r2SCAN meta-GGA run on Mn3 Ru1 Ta2 [#194] finished: nearest neighbours (Mn–Mn) = 2.39 Å, nearest neighbours (Mn–Ru) = 2.51 Å, nearest neighbours (Ta–Mn) = 2.87 Å